DFT results

We ran HSE06 on the arsenic–vacancy complex (As$_{\mathrm{Si}}$–V$_{\mathrm{Si}}$) in quartz (silicon dioxide) in P3$_{2}$21 (charge 0, spin 1/2, about C1 symmetry, nucleus: Si with 4 O at 1.60 to 1.69 Å, 2.44 Å from the atom with the most spin) (remark: the isotropic part lacks core polarization) and found that its smallest-magnitude principal value of the ²⁹Si hyperfine tensor is 8.31 MHz, its middle principal silicon-29 HFC value by magnitude is 9.52 MHz and its silicon-29 hyperfine interaction along the principal axis of strongest coupling is 11.1 MHz. When an interstitial iron atom (Fe$_{\mathrm{i}}$) in 4H-carborundum (4H polytype, charge -1, spin 1/2, about C1 symmetry, nucleus: Si with 4 C at 1.88 to 2.00 Å and 1 Fe at 2.22 Å, 2.22 Å from the atom with the most spin) is calculated with HSE06 (remark: the isotropic part lacks core polarization), the smallest-magnitude principal value of the ²⁹Si hyperfine tensor is -1.01 MHz, the middle principal silicon-29 HFC value by magnitude is 11.0 MHz and the silicon-29 hyperfine interaction along the principal axis of strongest coupling is 11.4 MHz. When Mn on Si's site in diamond cubic Si in Fd-3m (charge +1, spin 1, about Td symmetry, nucleus: Si with 4 Si at 2.35 to 2.36 Å, 3.88 Å from the atom with the most spin, mean of 12 alike) is calculated with HSE06 (remark: may be spin-contaminated; the isotropic part lacks core polarization), the smallest-magnitude principal value of the ²⁹Si hyperfine tensor is -4.38 MHz, the middle principal silicon-29 HFC value by magnitude is -6.46 MHz and the silicon-29 hyperfine interaction along the principal axis of strongest coupling is -6.79 MHz. When Zn on Si's site in Si2N2O in Cmc21 (charge -1, spin 1/2, about C1 symmetry, nucleus: Si with 1 O at 1.62 Å and 3 N at 1.71 to 1.73 Å, 1.73 Å from the atom with the most spin, the higher in isotropic coupling's size of 2 such) is calculated with HSE06 (remark: the isotropic part lacks core polarization), the smallest-magnitude principal value of the ²⁹Si hyperfine tensor is 28.9 MHz, the middle principal silicon-29 HFC value by magnitude is 29.9 MHz and the silicon-29 hyperfine interaction along the principal axis of strongest coupling is 30.5 MHz. When the carbon–carbon complex (C$_{\mathrm{N}}$–C$_{\mathrm{Si}}$) in β-trisilicon tetranitride (charge 0, spin 1/2, on the N site with 3 Si at a mean 1.73 Å, about Cs symmetry, nucleus: Si with 3 N at 1.73 to 1.75 Å and 1 C at 1.86 Å, 1.86 Å from the atom with the most spin) is calculated with HSE06 (remark: the isotropic part lacks core polarization), the smallest-magnitude principal value of the ²⁹Si hyperfine tensor is 40.2 MHz, the middle principal silicon-29 HFC value by magnitude is 43.5 MHz and the silicon-29 hyperfine interaction along the principal axis of strongest coupling is 46.0 MHz. When a silicon monovacancy (V$_{\mathrm{Si}}$) in zircon (ZrSiO$_{4}$) (charge -3, spin 1/2, about Cs symmetry, nucleus: Si with 4 O at 1.62 to 1.63 Å, 3.74 Å from the atom with the most spin) is calculated with HSE06 (remark: this charge is never the stable one; the isotropic part lacks core polarization), the smallest-magnitude principal value of the ²⁹Si hyperfine tensor is -21.9 MHz, the middle principal silicon-29 HFC value by magnitude is -22.2 MHz and the silicon-29 hyperfine interaction along the principal axis of strongest coupling is -30.3 MHz. We ran HSE06 on the carbon–silicon complex (C$_{\mathrm{O}}$–Si$_{\mathrm{Hf}}$) in m-hafnium dioxide (charge +3, spin 1/2, on the O site with 3 Hf at a mean 2.08 Å, about C1 symmetry, nucleus: Si with 4 O at 1.71 to 1.83 Å and 1 C at 1.84 Å, part of the defect, 1.84 Å from the atom with the most spin) (remark: the isotropic part lacks core polarization) and found that its smallest-magnitude principal value of the ²⁹Si hyperfine tensor is -50.9 MHz, its middle principal silicon-29 HFC value by magnitude is -53.3 MHz and its silicon-29 hyperfine interaction along the principal axis of strongest coupling is -69.8 MHz. We ran HSE06 on a vacancy of Hf in HfSiO4 in I41/amd (charge -3, spin 1/2, about Cs symmetry, nucleus: Si with 4 O at 1.58 to 1.66 Å, 3.24 Å from the atom with the most spin) (remark: this charge is never the stable one; the isotropic part lacks core polarization) and found that its smallest-magnitude principal value of the ²⁹Si hyperfine tensor is 0.03 MHz, its middle principal silicon-29 HFC value by magnitude is 1.03 MHz and its silicon-29 hyperfine interaction along the principal axis of strongest coupling is 1.13 MHz. When a vacancy of Si next to interstitial H in zinc-blende SiGe in F-43m (an ordered alloy, charge -1, spin 1, about C3v symmetry, nucleus: Si with 4 Ge at 2.40 Å, 6.14 Å from the atom with the most spin, mean of 3 alike) is calculated with HSE06 (remark: the isotropic part lacks core polarization), the smallest-magnitude principal value of the ²⁹Si hyperfine tensor is -3.30 MHz, the middle principal silicon-29 HFC value by magnitude is -3.49 MHz and the silicon-29 hyperfine interaction along the principal axis of strongest coupling is -5.41 MHz.